Computed values

[rev-vdW-DF2] the reaction Al(N(CH3)2)2(Cp)* → Al(N(CH3)2)(Cp)* + N(CH3)2* on Al/Co-terminated CoAl(110): aluminum-nitrogen distance in the activated complex (bond being broken) = 2.39 Å, absolute value of the transition-state imaginary frequency, frozen slab = 199 cm⁻¹, net charge on the adsorbate at the saddle point (Bader partitioning) = -0.94 e, ZPE(TS) − ZPE(reactant state) = -0.06 eV
[rev-vdW-DF2] reaction Al(iPr-amd)(C2H5)* → Al(C2H5)* + iPr-amd* on Al-terminated θ-CuAl2(001), iPr-amd: N,N'-diisopropylacetamidinate (remark: DFT didn't follow the whole path): aluminum-nitrogen distance in the activated complex (bond being broken) = 2.07 Å, absolute value of the transition-state imaginary frequency, frozen slab = 89 cm⁻¹, net charge on the adsorbate at the saddle point (Bader partitioning) = -0.76 e, ZPE(TS) − ZPE(reactant state) = 0.00 eV
[rev-vdW-DF2] dissociation of adsorbed Al(Me-amd)Cl2 into adsorbed AlCl2 and adsorbed Me-amd on the Al/Ir-terminated (110) surface of IrAl, Me-amd: N,N'-dimethylacetamidinate: aluminum-nitrogen distance in the activated complex (bond being broken) = 3.23 Å, absolute value of the transition-state imaginary frequency, frozen slab = 15 cm⁻¹, net charge on the adsorbate at the saddle point (Bader partitioning) = -0.07 e, ZPE(TS) − ZPE(reactant state) = -0.03 eV
[rev-vdW-DF2] dissociation of adsorbed Al(Me-amd)Cl2 into adsorbed AlCl2 and adsorbed Me-amd on the Al/Sc-terminated (111) surface of Al3Sc, Me-amd: N,N'-dimethylacetamidinate: aluminum-nitrogen distance in the activated complex (bond being broken) = 2.75 Å, absolute value of the transition-state imaginary frequency, frozen slab = 138 cm⁻¹, net charge on the adsorbate at the saddle point (Bader partitioning) = -1.42 e, ZPE(TS) − ZPE(reactant state) = -0.01 eV